DFT results

α-quartz SiO2(10-10) with 7.6 vicinal silanols per nm², etch step (*O)SiF3 + HF(g) → *OH + SiF4(g) (HF breaking the last Si-O back bond; once the site has reacted with 2 HF), 1.31 nm² cell by rev-vdW-DF2//r²SCAN+rVV10 (remark: r2SCAN+rVV10 missed its lab check on barriers) -> E(TS) − E(adsorbed reactants) 1.23 eV, barrier height relative to the separated reactants 0.66 eV, backward barrier from the surface-bound products 1.18 eV
tungsten carbide [P-6m2], S trapped at a vacancy of W, nearest neighbors of S: 2 C by RPBE on rescaled r²SCAN geometries (remark: not checked against measurements) -> ZPE-uncorrected E_bind(S_i–vacancy) with attraction taken as positive 5.28 eV, zero-point-corrected vacancy binding energy E_bind of interstitial S (ZPE from r2SCAN, positive when binding is favorable) 5.32 eV
diniobium nitride [P-31m], vanadium diffusion via vacancies, replacing niobium, with a niobium-site vacancy as its partner by RPBE on r²SCAN geometries (remark: not checked against measurements; activation energies built on it missed their lab check) -> migration energy in the (001) plane 2.88 eV, Em (3D), upper bound 3.33 eV, maximum saddle-point energy of the dopant-moving jumps, with the lowest dopant–vacancy pair as zero 2.67 eV
wurtzite-type GaN with beryllium substituted on 12.5% and germanium on 12.5% of the cation sites, no applied stress, one SQS realization with cell contents Ga36Be6Ge6N48 by DFT (PBEsol) (remark: not checked against measurements) -> cell length a 3.134 Å, unit-cell dimension along the c axis 5.106 Å